compound; space group; case; functional; remark; result; lab value
MgGe2Sn2O5; Cm; -; DFT-PBEsol; -; calculated band gap 1.48 eV; -
MgCd2SnO4; Imm2, No. 44; -; hybrid DFT (HSE06); -; calculated band gap 1.08 eV; -
Ta2WS4Te2; P3m1; -; r²SCAN+D3(BJ); -; density of states within about 0.2 eV of the Fermi level 0.718 states/eV per atom; -
ZnGaF5; Immm; +3% uniaxial strain along [100]; PET-MAD-S 1.6+D3(BJ) (machine-learned potential); -; "energy relative to the unstrained cell 6.650 meV/atom; uniaxial stress, positive in tension 5.544 GPa"; -
NbVBr6; Fm-3m, No. 225; pressure: 3 GPa; DFT (r2SCAN); -; volume 32.3 Å³ per atom; -
α-TiAu; -; -; PET-OMat-S (machine-learned potential); -; formation energy -0.45 eV per atom; -
Ag4CuCl5; R3m, No. 160; (0001)-plane biaxial strain: +0.8%; DFT-PBEsol; doubtful: the gap is so narrow that the bands may be inverted; hole mass (harmonic mean over directions) 1.054 m_e; -
SrAg2SnS3Se; P1, No. 1; -1.5% uniaxial deformation along [010]; optPBE-vdW; -; "energy relative to the unstrained cell 0.581 meV/atom; uniaxial stress, positive in tension -0.444 GPa"; -
Au3GaSbBi; P2_1/m, No. 11; -; WC; -; calculated band gap 0.00 eV; -
Cu2ZnPbS2Se2; P1, No. 1; -; PET-OMat-S (machine-learned potential); -; formation energy -0.35 eV per atom; -
Fe2Al9; P2_1/c, No. 14; -; DFT (r2SCAN); -; density of states within about 0.4 eV of the Fermi level 0.437 states/eV per atom; -
Ag2HgGeO4; Aem2, No. 39; -; DFT-PBEsol; -; formation energy -0.67 eV per atom; -
MgTaCo2; Fm-3m; on the lattice of MgTaIr2; N12; -; magnetic moment 0.25 μB per atom; -
SnSiC4As8; P-43m; -; DFT-PBEsol; -; density of states within about 0.4 eV of the Fermi level 0.831 states/eV per atom; -
NiCuGaAl; F-43m, No. 216; -; PET-OMat-S (machine-learned potential); -; "shear modulus (Hill average) 35.26 GPa; Young's modulus (Hill average) 97.31 GPa; elastic constant C11 146.2 GPa; elastic constant C12 129.6 GPa; elastic constant C44 82.11 GPa; Poisson's ratio (Hill average) 0.380"; -
TiVCSi; P-3m1, No. 164; -; r²SCAN+rVV10; -; formation energy -0.77 eV per atom; -
V2GaB; P6_3/mmc, No. 194; -; r²SCAN+rVV10; -; volume 12.3 Å³ per atom; -
K2NiF4-type Ca2GeO4; I4/mmm; -; SCAN; -; calculated smallest direct gap 4.298 eV; -
Nb; Fm-3m, No. 225; -; DFT-PBEsol; -; "density 8.525 g/cm³; mean distance to the nearest neighbour 2.947 Å; lattice constant a 4.168 Å; mean distance from the Nb site to its 12 nearest neighbours 2.947 Å"; Nb (Im-3m): density 8.57 g/cm³ (at STP)
YSO; P1, No. 1; -; DFT (r2SCAN); doubtful: it includes the strain energy of another functional's geometry; energy relative to the Cm order with 82% unlike pairs -142.9 meV/atom; -
Cs2RbKCd4Sb4; C2/m, No. 12; pressure: 2 GPa; hybrid DFT (HSE06); -; calculated smallest direct gap 0.941 eV; -
MoPd; Pmma; -; TPSS; -; "density of states within about 0.2 eV of the Fermi level 0.818 states/eV per atom; mean Fermi velocity 3.636 10⁵ m/s"; -
C16H24Cl4CuN2; C2, No. 5; -; TPSSh; -; magnetic moment 0.02 μB per atom; -
RbK2Cu3P2; R-3m; +2.25% uniaxial strain along [11-20]; DFT-PBEsol; -; volume 23.2 Å³ per atom; -
Hf2Ti4AuSb; Pm, No. 6; -; PET-OMat-S (machine-learned potential); without LO-TO splitting; highest zone-center phonon 292 cm⁻¹; -
Sr2UZnO6; Fm-3m; -; hybrid DFT (HSE06); doubtful: it includes the strain energy of another functional's geometry; formation energy -2.89 eV per atom; -
LiZrIrSi; F-43m, No. 216; -; RPA@r²SCAN; -; formation energy -0.81 eV per atom; -
ZrTaNi2Au2Al2; P3m1; -; DFT (LDA); -; density of states within about 0.2 eV of the Fermi level 0.458 states/eV per atom; -
Ga2Al4P5As; Cm; +3% biaxial strain in the (001) plane; HSE06@PBE; -; calculated smallest direct gap 2.436 eV; -
CdO; Pm-3m, No. 221; pressure: 3 GPa; hybrid DFT (HSE06); -; calculated band gap 0.00 eV; CdO (phase not stated) at ambient pressure: optical gap 2.1 eV (table mostly from optical gaps)
Y8C2BiPb3; Amm2, No. 38; (001)-plane biaxial strain: +0.8%; DFT (r2SCAN); -; "lattice constant a 6.877 Å; lattice constant b 6.877 Å; lattice constant c 15.95 Å; density 6.895 g/cm³; mean distance to the nearest neighbour 2.670 Å; shortest distance from Bi to its first shell of neighbours 3.211 Å"; -
Ca2YTe3; P-3m1, No. 164; -; hybrid DFT (HSE06); -; calculated band gap 0.00 eV; -